Computed values

Fe7B3 (P63mc), (20-21) surface by DFT-PBEsol => E_surf 3.2 J m⁻²
orthorhombic NiPtTaTe2 (#62), (001) facet, spin polarization neglected by r2SCAN+rVV10 => E_surf 0.2 J m⁻²
monoclinic CuV4O10 (#12), (001) facet by DFT-r2SCAN => E_surf 0.2 J m⁻²
orthorhombic Mn9FeZnAl4B10 (#38), (011) facet by DFT-PBEsol => E_surf 2.8 J m⁻²